DFT results

| Formula | System | Method | 300 °C reverse rate constant per site at unit coverages, log10(k/s⁻¹) | log10 of the reactive sticking coefficient at 300 °C |
|---|---|---|---|---|
| the reaction SiCl3I* → SiCl3* + I* on Si-terminated C54-TiSi2(111) precovered with 8.8 Si per nm² | 1.36 nm² cell | harmonic transition-state theory on RPBE//rev-vdW-DF2 | -0.6 | -13.8 |